Compound; Space group; Theory; Remark; Mixing energy relative to AuIn₂ and AuPd₂ in the Fm3̄m structure [meV per atom]
AuInPd intermetallic; F4̄3m, No. 216; RPA@r²SCAN; doubtful: the cell and its end members may not have kept one structure; -242.7